DFT results

Formula	Symmetry	Functional	Computed lowest direct band-gap energy E_dir [eV]
CaGaSnH	P3m1	DFT-PBE	0.724